First-principles data

Compound & Case & Theory & Remark & Isotropic ³³S hyperfine constant [MHz] & Uniaxial hyperfine constant (A∥ − a)/2 of sulfur-33 [MHz] \\
\hline
Si-I & substitutional S atom paired with a substitutional Pt atom (S_{Si}–Pt_{Si}), charge -1, spin 1/2, about Cs symmetry, nucleus: S with 2 Si at 2.20 Å and 1 Pt at 2.40 Å, part of the defect, 2.4 Å from the atom with the most spin & DD-PBE0 on HSE06 geometries & this charge is never the stable one; the isotropic part lacks core polarization & -6.72 & -0.89 \\
low quartz (SiO2) & Zr-on-Si substitution paired with a S-on-O substitution (Zr_{Si}–S_{O}), charge +3, spin 1/2, about C1 symmetry, nucleus: S with 1 O at 1.58 Å and 1 Si at 2.34 Å, part of the defect and with the most spin & r2SCAN on HSE06 geometries & the isotropic part lacks core polarization & 73.0 & 78.4 \\